Simulation summary

HSE06 predicts that neutral hydrogen in an interstitial position in Y3In3TiS8 (R-3m, rhombohedral) (pure-element reservoirs, 30-atom supercell) (remark: doubtful: it includes the strain energy of another functional's geometry) has a defect formation energy of 1.53 eV.